Within PBEsol, PdAlO2 in R-3m is found to have an electrical resistivity at 300 K of 3.7 μΩ-cm.
AcNiGe₃ in I4mm, no. 107 was studied in r²SCAN, where its 300 K resistivity of 8-nm-wide square nanowires calculated with the r²SCAN functional equals 24.8 μΩ-cm.